First-principles data

Calculations on tetragonal strontium dicarbide with r2SCAN meta-GGA yield a hole mass (in the ab plane) of 3.8 m_e and a hole mass (along c) of 2.2 m_e.
With r2SCAN+U, we obtain for RbCdMoF<sub>6</sub> [#74] a hole mass (along c) of 41 m_e.
With r2SCAN+rVV10, we obtain for WMoTe4 [P-6m2] a hole mass (in the ab plane) of 0.78 m_e and a hole mass (along c) of 2.2 m_e.
Calculations on MgHgS<sub>2</sub> [#156] with r2SCAN meta-GGA yield a hole mass (in the ab plane) of 0.75 m_e and a hole mass (along c) of 4.7 m_e.
With r2SCAN+rVV10, we obtain for Cs<sub>2</sub>Ce<sub>2</sub>SnSe<sub>6</sub> [#12] a hole mass (along a) of 3.5 m_e and a hole mass (along b) of 4.0 m_e.
With r2SCAN+U, we obtain for Na<sub>2</sub>MnFe<sub>2</sub>(PO<sub>4</sub>)<sub>3</sub> [#15] a hole mass (along b) of 4.8 m_e and a hole mass (along c) of 17 m_e.
With r2SCAN+U, we obtain for Li6Cr2O7 [P-1] a hole mass (at 11° from a) of 5.7 m_e, a hole mass (at 14° from c) of 12 m_e and a hole mass (at 8° from the normal to the ac plane) of 38 m_e.
With r2SCAN+U+rVV10, we obtain for KSrCrBr6 [P-31c] a hole mass (in the ab plane) of 21 m_e and a hole mass (along c) of 3.6 m_e.
With r2SCAN+U, we obtain for CuCrAsO6 [P42nm] a hole mass (in the ab plane) of 2.7 m_e and a hole mass (along c) of 5.1 m_e.
Calculations on Rb<sub>3</sub>LaSm<sub>2</sub>S<sub>6</sub> [#12] with r2SCAN+rVV10 yield a hole mass (along a) of 0.78 m_e, a hole mass (along b) of 0.78 m_e and a hole mass (normal to the ab plane) of 4.1 m_e.
Calculations on NaPuO<sub>2</sub> [#15] with r2SCAN meta-GGA yield a hole mass (along b) of 4.7 m_e, a hole mass (at 5° from the normal to the ab plane) of 7.1 m_e and a hole mass (at 5° from a) of 14 m_e.
With r2SCAN meta-GGA, we obtain for barium hexafluoropalladate(IV) [#166] a hole mass (in the ab plane) of 4.9 m_e and a hole mass (along c) of 13 m_e.
With r2SCAN meta-GGA, we obtain for K<sub>2</sub>Cr<sub>3</sub>O<sub>10</sub> [#14] a hole mass (at 7° from the normal to the ab plane) of 16 m_e.
With r2SCAN meta-GGA, we obtain for MgCdTi<sub>2</sub>O<sub>6</sub> [#146] a hole mass (in the ab plane) of 2.5 m_e and a hole mass (along c) of 1.4 m_e.
Calculations on FeAu<sub>2</sub>ScO<sub>6</sub> [#15] with r2SCAN+U yield a hole mass (along b) of 1.0 m_e, a hole mass (along c) of 7.2 m_e and a hole mass (normal to the bc plane) of 26 m_e.
Calculations on C16H12BrNO3 [P-1] with r2SCAN+rVV10 yield a hole mass (at 10° from b) of 9.5 m_e.
Calculations on C<sub>11</sub>H<sub>9</sub>CuN<sub>2</sub>O<sub>6</sub>P [#2] with r2SCAN+rVV10 yield a hole mass (at 17° from [111]) of 35 m_e.
With r2SCAN+U, we obtain for RbCr<sub>3</sub>O<sub>5</sub> [#12] a hole mass (along b) of 4.8 m_e, a hole mass (at 6° from c) of 4.9 m_e and a hole mass (at 6° from the normal to the bc plane) of 9.5 m_e.
Calculations on Tl<sub>2</sub>MnHf<sub>2</sub>S<sub>6</sub> [#12] with r2SCAN meta-GGA yield a hole mass (at 6° from [101]) of 1.4 m_e, a hole mass (along b) of 3.6 m_e and a hole mass (at 7° from [10−1]) of 4.6 m_e.
With r2SCAN+rVV10, we obtain for C<sub>14</sub>H<sub>10</sub>O<sub>2</sub>N<sub>2</sub>Br<sub>2</sub> [#2] a hole mass (at 15° from the normal to the ab plane) of 0.61 m_e and a hole mass (at 13° from b) of 2.3 m_e.
With r2SCAN+rVV10, we obtain for ErYCl<sub>3</sub> [#12] a hole mass (along a) of 1.8 m_e and a hole mass (along b) of 2.6 m_e.
With r2SCAN+rVV10, we obtain for Cs2CeHo2Se6 [C2/m] a hole mass (along a) of 0.82 m_e, a hole mass (along b) of 0.98 m_e and a hole mass (normal to the ab plane) of 38 m_e.
Calculations on SrSO4 [Pnma] with r2SCAN meta-GGA yield a hole mass (along c) of 2.1 m_e, a hole mass (along a) of 27 m_e and a hole mass (along b) of 28 m_e.
Calculations on MgGaAlTe<sub>2</sub>Se<sub>2</sub> [#1] with r2SCAN+rVV10 yield a hole mass (at 23° from [1−11]) of 0.48 m_e, a hole mass (at 21° from the normal to the bc plane) of 2.1 m_e and a hole mass (at 18° from [011]) of 3.0 m_e.
With r2SCAN+U, we obtain for CaFeF<sub>6</sub> [#2] a hole mass (at 5° from [11−1]) of 2.5 m_e, a hole mass (at 8° from [1−1−1]) of 5.3 m_e and a hole mass (at 16° from [1−11]) of 34 m_e.
With r2SCAN meta-GGA, we obtain for KNaBi<sub>2</sub>Ti<sub>4</sub>O<sub>12</sub> [#38] a hole mass (along b) of 1.1 m_e and a hole mass (along a) of 1.1 m_e.
With r2SCAN+U, we obtain for CeNi<sub>2</sub>F<sub>8</sub> [#12] a hole mass (along a) of 1.9 m_e and a hole mass (along b) of 3.8 m_e.
With r2SCAN meta-GGA, we obtain for carborundum [#136] a hole mass (in the ab plane) of 0.47 m_e and a hole mass (along c) of 1.8 m_e. When SiC (4H, P63mc) is measured, the hole mass is 0.66 m_e (in the basal plane) and the hole mass is 1.75 m_e (along c).
Calculations on KH2Br [Pmmn] with r2SCAN+rVV10 yield a hole mass (along a) of 1.5 m_e, a hole mass (along b) of 3.5 m_e and a hole mass (along c) of 12 m_e.
Calculations on NaHCl2 [R-3m] with r2SCAN meta-GGA yield a hole mass (in the ab plane) of 9.1 m_e and a hole mass (along c) of 0.52 m_e.
Calculations on CsTlTiCl<sub>6</sub> [#149] with r2SCAN+rVV10 yield a hole mass (in the ab plane) of 4.6 m_e and a hole mass (along c) of 18 m_e.
Calculations on Ra<sub>2</sub>MgB<sub>6</sub>O<sub>12</sub> [#148] with r2SCAN meta-GGA yield a hole mass (in the ab plane) of 2.5 m_e and a hole mass (along c) of 32 m_e.